* pristine p(2×2)-reconstructed Si(100) with buckled dimers, surface Si atom (bonded to 3 Si, and to Al of the adsorbate; 0.2 Å below the adsorbate-free surface's top heavy atom) beside intact adsorbed AlMe2(OiPr), θ = 0.85 nm⁻²: PBEsol ΔSCF on r²SCAN+rVV10 geometries (remark: its lab check passed, but had no case like this; at best metastable, as a reacted form is lower) binding energy E_b of the silicon 2p3/2 level with respect to the vacuum level of the surface without adsorbates (calibrated to one measured line) 103.98 eV, ΔE_B(Si 2p3/2) relative to the substrate line -0.36 eV
* low-density a-InGaZnO4 (ρ = 5.53 g/cm³), O atom (bonded to 1 In, 1 Ga and 1 Zn; 2.71 Å from the defect) at an O vacancy (charge 0; the missing O was bonded to 3 In and 1 Ga; nearest metals In at 1.7 Å, Ga at 1.8 Å, In at 2.4 Å, In at 2.6 Å and Zn at 3.3 Å): r2SCAN meta-GGA (remark: such values missed their lab check; a learned potential made the glass) ¹⁷O quadrupolar coupling constant C_Q 4.89 MHz, η_Q 0.52
* lanthanum and gadolinium co-doped monoclinic HfO2 (P21/c) on 3.12% and 3.12% of cation sites respectively, with 1.56% of O sites vacant for charge compensation, zero stress, one Hf30LaGdO63 special quasirandom structure (SQS): HSE06 on r²SCAN+rVV10 geometries (remark: not checked against measurements; 4f levels left out) computed E_g (counting any defect levels) 5.1 eV
* RhAl/Hf0.5Zr0.5O2/RhAl capacitor (polar Pca2_1 (001) film, (110) electrodes, short-circuited), 8 cation planes thick, ordered alloy, CsCl-type RhAl strained to fit the film, abrupt single-domain model, polarization counted from cubic fluorite, polarized from bottom to top, with one O vacancy in the outermost layer at the bottom interface, one per 79 Å², neutral cell: PBEsol with a finer k-mesh on r²SCAN+rVV10 geometries (remark: not checked against measurements) uncorrected vacancy formation energy referenced to O2 at 0 K 3.20 eV
* B3 aluminium phosphide, Si on the P site, defect charge -1, concentration 1e20 cm⁻³, carrier-phonon scattering not included: HSE06 (partly with r²SCAN force constants) + T-matrix and Boltzmann transport (remark: the same calculation in r2SCAN missed its lab check on dopants that give free carriers; the defect's scattering is probably a little low; the change in the bonds probably reaches beyond the atoms calculated) relative decrease in lattice thermal conductivity κ_L at 300 K 14 %, Δ(1/κ) at 300 K 1.6 m K/kW
* H-terminated Ge(100)-(2×1) (one H per dimer atom), etch step (*Ge)2(*GeH)GeH + CF2(g) → (*Ge)(*GeH)GeH-CF2-*Ge (CF2 inserting into the Ge-Ge back bond), 1.28 nm² slab model: HSE06-D3(BJ)//r²SCAN+rVV10 with a ωB97M-V cluster correction (remark: not checked against measurements) adsorption energy E_ads before reaction (negative = exothermic) -0.19 eV, reaction energy from separated reactants to product -1.30 eV
* cubic titanium mononitride (space group Fm-3m), (112) face, off-axis (111) (N termination), non-reconstructed, step termination of second-lowest PBEsol energy at midpoint μ, min. coordination 3 at Ti, nitrogen deficiency of 1.3 atoms/period after accounting for bulk and terraces: DFT (PBEsol) (remark: not checked against measurements) WF 3.9 eV [experiment: TiN (Fm-3m): work function 3.74 eV (approximate value)]
* gas-phase dissociation Ru(allyl)2(CO) → Ru(allyl)2 + CO: r²SCAN-D4//ωB97X-D3(BJ) (remark: not checked against measurements; a ground state's spin is unsure) bond dissociation energy at 0 K 2.23 eV